Simulation summary

CHGNet 0.3.0 (machine-learned potential) run on AuPt (P4/mmm) finished: elastic stiffness coefficient c44 = 33.30 GPa, Poisson's ratio νH in the Hill approximation = 0.439, speed of sound (longitudinal, polycrystalline) = 3.550 km/s, transverse acoustic velocity vT in polycrystalline form = 1.175 km/s, Debye temperature from elastic constants = 155.0 K